Simulation summary

compound; symmetry; case; theory; remark; surface energy per unit area [J m⁻²]
(11-20) In5N2PAs2 surface; R3m; 5.9-Å-thick slab; PBEsol; -; 0.56
(010) LaYO4 surface; Cm; 5.9-Å-thick slab; PBEsol; -; 1.14
(001) CaNiGa2 surface; Cmcm; 13.8-Å-thick slab; optPBE-vdW; doubtful: it includes the strain energy of another functional's geometry; 1.16
(110) Sc4Rh3Cu surface; P4/mmm; 6.7-Å-thick slab; HSE06; doubtful: it includes the strain energy of another functional's geometry; 1.63
Nb5Cr4Fe; P4/mmm; (110) surface, 6.5 Å film; HSE03; doubtful: it includes the strain energy of another functional's geometry; 1.94
SrCaAuAg; F-43m; (110) surface, 10.5 Å film; HISS; doubtful: it includes the strain energy of another functional's geometry; 0.46
(100) LiAuS2 surface; C2/m; 13.4-Å-thick slab; SCAN; doubtful: it includes the strain energy of another functional's geometry; 0.24
(010) BiSb3Se6 surface; P2_1/m; 8.0-Å-thick slab; PBEsol; -; 0.27
(001) TiNiP surface; Pnma; 13.7-Å-thick slab; HSE06; doubtful: it includes the strain energy of another functional's geometry; 2.49
(110) Sc4Zr surface; I4/m; 5.1-Å-thick slab; PBEsol; -; 1.42
(10-10) La2Cu6P3 surface; P-62m; 6.2-Å-thick slab; LDA; doubtful: it includes the strain energy of another functional's geometry; 1.18
(11-20) YRhAl4Ge2 surface; R-3m; 6.1-Å-thick slab; HSEsol; doubtful: it includes the strain energy of another functional's geometry; 1.46